According to DD-PBE0 on HSE06 geometries, an O–Zn defect pair (Oᵢ–Zn_Si) in diamond cubic Si (Fd3̄m) (charge -1, spin 1/2, about Cs symmetry, nucleus: Si with 4 Si at 2.32 to 2.37 Å, 2.32 Å from the atom with the most spin, mean of 2 alike) has a local spin population from Voronoi analysis of 0.032 electrons.